First-principles data

Within PW91, Ga2PAs in P-4m2 (+1% biaxial strain in the (100) plane, other dimensions held) is found to have a hole mass (harmonic mean over directions) of 0.089 m_e, an energy relative to the unstrained cell of 2.573 meV/atom and a mean in-plane stress, positive in tension of 1.639 GPa.
Within PBEsol, orthorhombic LaScO3 in Pnma (+2% biaxial strain in the (001) plane) is found to have a hole mass (harmonic mean over directions) of 1.549 m_e, an energy relative to the unstrained cell of 7.952 meV/atom and a mean in-plane stress, positive in tension of 4.944 GPa.
Zn<sub>3</sub>Cd<sub>4</sub>MgO<sub>8</sub> in Pm was studied in revTPSS (remark: doubtful: the gap is so narrow that the bands may be inverted), where its hole mass (harmonic mean over directions) equals 0.205 m_e.
ZnMnCdS<sub>3</sub> in Imm2 was studied in PBEsol (remark: doubtful), where its hole mass (harmonic mean over directions) equals 2.425 m_e.
Al<sub>2</sub>BiLaO<sub>6</sub> in P4<sub>2</sub>/mcm (at 4 GPa) was studied in r²SCAN, where its hole mass (harmonic mean over directions) equals 0.894 m_e.
An isolated sheet of GeS<sub>2</sub> was studied in LAK, where its hole mass (harmonic mean over directions) equals 0.756 m_e.
Within PBE, Y<sub>3</sub>CF<sub>5</sub> in P-62m (remark: doubtful) is found to have a hole mass (harmonic mean over directions) of 0.593 m_e.
BiOBr in Pnma (+1.5% biaxial strain in the (001) plane) was studied in PBEsol, where its hole mass (harmonic mean over directions) equals 1.048 m_e, its energy relative to the unstrained cell equals 2.560 meV/atom and its mean in-plane stress, positive in tension equals 1.227 GPa.
HfSi<sub>7</sub>C<sub>8</sub> in Pm was studied in r²SCAN (remark: doubtful), where its hole mass (harmonic mean over directions) equals 2.014 m_e.
Ti<sub>2</sub>Pb<sub>3</sub>O<sub>7</sub> in I4/mmm (on the lattice of Pb3Zr2O7) was studied in r²SCAN (remark: doubtful), where its hole mass (harmonic mean over directions) equals 2.462 m_e.
Within PBEsol, Sn<sub>2</sub>GeSeTe<sub>2</sub> in P3m1 (+1% biaxial strain in the (0001) plane, other dimensions held) (remark: doubtful: the gap is so narrow that the bands may be inverted) is found to have a hole mass (harmonic mean over directions) of 0.200 m_e.
HfCl4 in P2/c was studied in GLLB-SC (remark: doubtful), where its hole mass (harmonic mean over directions) equals 1.794 m_e.
Within PBEsol, GeZrO<sub>4</sub> in P2<sub>1</sub>/m (remark: doubtful) is found to have a hole mass (harmonic mean over directions) of 2.843 m_e.
AlInP<sub>2</sub> in P-4m2 was studied in WC, where its hole mass (harmonic mean over directions) equals 0.247 m_e.
Within PBEsol, MgCdIn4O8 in F-43m (-1% uniaxial strain along [110]) (remark: doubtful) is found to have a hole mass (harmonic mean over directions) of 3.528 m_e.
Within PBEsol, ZnSc<sub>2</sub>SiO<sub>6</sub> in P-6m2 is found to have a hole mass (harmonic mean over directions) of 0.960 m_e.
Within PBE, calcite (CaCO<sub>3</sub>) is found to have a hole mass (harmonic mean over directions) of 2.667 m_e.
In experiments on MnNaAs (P4/nmm), the ordered moment is 4.01 μB (PbFCl type, for Mn, extrapolated to 0 K). MnNaAs in P4/nmm was studied in TASK, where its hole mass (harmonic mean over directions) equals 0.462 m_e and its largest spin moment on one atom equals 4.016 μB.
Ti<sub>2</sub>PbSrO<sub>6</sub> in Pmm2 (-2.25% biaxial strain in the (010) plane) was studied in PBE (remark: doubtful), where its hole mass (harmonic mean over directions) equals 0.759 m_e.
LiOH in P4/nmm (+1% biaxial strain in the (001) plane) was studied in rev-vdW-DF2, where its hole mass (harmonic mean over directions) equals 1.888 m_e, its energy relative to the unstrained cell equals 0.213 meV/atom and its mean in-plane stress, positive in tension equals 0.767 GPa.
MoK<sub>3</sub>Br<sub>6</sub> in Fm-3m was studied in PBE, where its hole mass (harmonic mean over directions) equals 2.457 m_e and its largest spin moment on one atom equals 2.119 μB.
Within SCAN, BaCaZr2O6 (barium calcium zirconium oxide) in I-42m is found to have a hole mass (harmonic mean over directions) of 1.357 m_e.
Within PBE+D3(BJ), WCrO6 in Pm (remark: doubtful) is found to have a hole mass (harmonic mean over directions) of 3.590 m_e.
TiGeO<sub>4</sub> in Pmmm (-1% uniaxial strain along [100]) was studied in GLLB-SC, where its hole mass (harmonic mean over directions) equals 2.071 m_e.
AlScN<sub>2</sub> in Cm was studied in RPBE, where its hole mass (harmonic mean over directions) equals 0.452 m_e.
NbTaO<sub>5</sub> in Pm was studied in r²SCAN (remark: doubtful), where its hole mass (harmonic mean over directions) equals 2.204 m_e.
Within LDA, AlGaSc<sub>2</sub>O<sub>6</sub> in R3 (-1.5% biaxial strain in the (0001) plane) (remark: doubtful) is found to have a hole mass (harmonic mean over directions) of 1.698 m_e.
In4AlP5 in R3m was studied in PBE, where its hole mass (harmonic mean over directions) equals 0.158 m_e.
VNbO<sub>5</sub> in Pmn2<sub>1</sub> was studied in r²SCAN, where its hole mass (harmonic mean over directions) equals 2.109 m_e.
HfGeO4 in I41/a was studied in RPBE (remark: doubtful), where its hole mass (harmonic mean over directions) equals 1.477 m_e.
Within SCAN, KLaZr2O6 in Pmm2 (remark: doubtful) is found to have a hole mass (harmonic mean over directions) of 2.083 m_e.
Within PBEsol, Al<sub>3</sub>P<sub>2</sub>As in Imm2 is found to have a hole mass (harmonic mean over directions) of 0.308 m_e, a shear modulus (Hill average) of 43.62 GPa and a Young's modulus (Hill average) of 111.1 GPa.